Simulation summary

[r²SCAN+rVV10] CF4 adsorbed on OH-terminated amorphous InGaZnO4 (6.9 OH nm⁻²), coverage 0.86 per nm², intact (remark: one small patch, and a learned potential made the glass; the surface is metastable, as it has a lower form): shortest nonbonded distance from adsorbate F to surface Ga = 2.83 Å, largest change in C-F bond length on adsorption = -0.011 Å